MnTcO3 (R-3)
functional: PBE with spin-orbit coupling, self-consistent
self-consistent PBE magnetocrystalline anisotropy constant K: 1.88 MJ/m³
MAE per magnetic atom (PBE, self-consistent): 0.333 meV